Q: What does r2SCAN with HSE06 band edges + a polaron self-interaction correction give for Y on Hf's site in HfZrO4 (P-1) (an ordered alloy) (remark: a charge may not be stable; this method missed its lab check on levels)?
A: The zero-phonon line for electron capture in charge state 0 is 4.66 eV, the E_rel (e⁻ capture at q = 0) is 1.03 eV, the mean phonon energy of the q → q − 1 electron-capture transition with q = 0 is 51 meV, the Huang–Rhys factor S (lower bound, electron capture, q = 0) is 20.4, the classical NMP barrier (e⁻ capture, initial charge state 0) is 3.20 eV and the emission linewidth at 300 K for electron capture by the 0 charge state is 0.62 eV.